First-principles data

| compound | symmetry | system | functional | remark | result |
|---|---|---|---|---|---|
| TiN | Fm-3m | in shear on (110) along [1-10], other stresses relaxed | PBEsol | - | Cauchy shear stress τ under 1.4% shear deformation 3.71 GPa; Cauchy shear stress τ under 3.5% shear deformation 9.02 GPa; Cauchy shear stress τ under 7% shear deformation 17.2 GPa; Cauchy shear stress τ under 10.5% shear deformation 24.5 GPa |
| anatase TiO2 with 2 Ga for Ti and 2 interstitial H in 8 formula units | - | lowest arrangement found, stress-free, space group P21 | r2SCAN+rVV10 | not checked against measurements | mean distance between titanium and its coordinating neighbours 1.940 angstrom; shortest Ti bond length 1.888 angstrom; effective CN of Ti atoms 5.8; Δr_max(Ti) from the ideal site 0.08 angstrom; mean distance between gallium and its coordinating neighbours 1.974 angstrom; shortest Ga bond length 1.922 angstrom |
| C11b-WSi₂(110)/O (2.8 nm⁻²)/C11b-WSi₂(110) stack | - | listed from the bottom up, close-packed rows parallel | PBEsol | the same calculation in r2SCAN missed its lab check; an idealized interface; a lower structure may exist | smallest work of separation among the possible fracture planes 3.68 J/m^2 |
| bare monoclinic-phase HfO₂ (-111) substrate | - | F atom (in F3Si; bonded to Si; one of 2 alike) of reacted SiF4 (split into F3Si (on Hf and O) and F (on Hf)), coverage 0.76 per nm² | r2SCAN ΔSCF on r2SCAN+rVV10 geometries | not checked against measurements; other products may be lower | ΔBE(F 1s) vs. F bonded to Si in SiF₄(g) -1.84 eV; initial-state contribution to the F 1s core-level shift relative to F bonded to Si in gas-phase SiF₄ -0.51 eV; final-state relaxation contribution to the F 1s chemical shift from fluorine bonded to silicon in the free SiF₄ molecule -1.33 eV |